Computed values

compound	method	remark	work function of the parted electrode [eV]	unrelaxed work of separation [J/m²]
NbTa–Al2O3 interface	r2SCAN meta-GGA	a learned potential made the glass	3.794	3.005